Computed values

CoCrP2(001) surface (P21/m), 5.8 Å film by PBEsol => density of states within about 0.2 eV of the Fermi level 0.713 states/eV per atom, spin polarisation near the Fermi level -12.87 %, largest spin moment on one atom 0.725 μB
Ca4Pt3 (R-3m) by r2SCAN+SOC => density of states within about 0.2 eV of the Fermi level 0.324 states/eV per atom
Ag4La5Sn(101) surface (P4/mmm), 14.6 Å film by vdW-DF3-opt1 => density of states within about 0.2 eV of the Fermi level 1.025 states/eV per atom
Pd2Pt2Sn(110) surface (C2/m), 10.2 Å film by rev-vdW-DF2 => density of states within about 0.2 eV of the Fermi level 0.843 states/eV per atom
Se5SiY5(100) surface (C2/m), 6.1 Å film by r2SCAN => density of states within about 0.2 eV of the Fermi level 0.249 states/eV per atom
Zr3RuO (Cmcm), (110) surface, 9.4 Å film by r2SCAN => density of states within about 0.2 eV of the Fermi level 0.761 states/eV per atom
Mg3Pd(11-20) surface (P63/mmc), 9.2 Å film by PBEsol (remark: doubtful) => density of states within about 0.2 eV of the Fermi level 0.516 states/eV per atom
AsCu5Pt6(001) surface (Immm), 11.8 Å film by PBEsol => density of states within about 0.2 eV of the Fermi level 0.527 states/eV per atom
Al5CoCu2Rh2(010) surface (Amm2), 4.2 Å film by EV93 => density of states within about 0.2 eV of the Fermi level 0.601 states/eV per atom, spin polarisation near the Fermi level 0.71 %, largest spin moment on one atom 0.118 μB
Al5NiSc3(10-10) surface (P-62m), 17.3 Å film by PBEsol => density of states within about 0.2 eV of the Fermi level 0.591 states/eV per atom
GeIr3 (I4/mcm) by r2SCAN+SOC => density of states within about 0.2 eV of the Fermi level 0.560 states/eV per atom
Nb3Ru5Ti2, (100) film, about 13 Å thick ({211} on the underlying cubic axes), with Al for the outermost Ru by r2SCAN => density of states within about 0.2 eV of the Fermi level 0.556 states/eV per atom
WMo2Si6 (Fmmm), (001) surface, 13.6 Å film by rev-vdW-DF2 => density of states within about 0.2 eV of the Fermi level 0.359 states/eV per atom
Co2CsS2(100) surface (I4/mmm), 3.7 Å film by PBEsol => density of states within about 0.2 eV of the Fermi level 0.917 states/eV per atom, spin polarisation near the Fermi level -53.88 %, largest spin moment on one atom 0.436 μB
Ir5TaW4(110) surface (P4/mmm), 5.9 Å film by PBEsol => density of states within about 0.2 eV of the Fermi level 0.983 states/eV per atom
Ag4Cu(001) surface (C2/c), 9.2 Å film by HSE06 => density of states within about 0.2 eV of the Fermi level 0.269 states/eV per atom
FeO3Sm(100) surface (Pnma), 10.6 Å film by PBEsol (remark: doubtful) => density of states within about 0.2 eV of the Fermi level 1.800 states/eV per atom, spin polarisation near the Fermi level 27.97 %, largest spin moment on one atom 5.147 μB
BaP2Pt2Y(11-20) surface (P-3m1), 4.1 Å film by WC (remark: doubtful) => density of states within about 0.2 eV of the Fermi level 0.406 states/eV per atom
MnNi5Pt4 (P4/m) by HSE06 => density of states within about 0.2 eV of the Fermi level 0.453 states/eV per atom, spin polarisation near the Fermi level -41.07 %, largest spin moment on one atom 4.140 μB
Co3Fe2Pt5(110) surface (P4/mmm), 3.8 Å film by HSE06 (remark: doubtful: the cells may be in different spin or electronic states, so their differences needn't come from the stated change) => density of states within about 0.2 eV of the Fermi level 0.277 states/eV per atom, spin polarisation near the Fermi level -25.67 %, largest spin moment on one atom 3.620 μB
PtRh4Ti5(101) surface (P4/mmm), 11.4 Å film by PBEsol => density of states within about 0.2 eV of the Fermi level 1.075 states/eV per atom
NiPSe3 (R-3) by optB88-vdW (remark: not the ground state) => density of states within about 0.2 eV of the Fermi level 0.459 states/eV per atom, spin polarisation near the Fermi level -0.92 %, largest spin moment on one atom 1.058 μB
Ti2Pt3Cu3 (R32), (10-10) surface, 8.1 Å film by PBEsol => density of states within about 0.2 eV of the Fermi level 0.636 states/eV per atom
Nb3Ag2 (I4/mmm), (110) surface, 7.1 Å film by HSE06 => density of states within about 0.2 eV of the Fermi level 0.554 states/eV per atom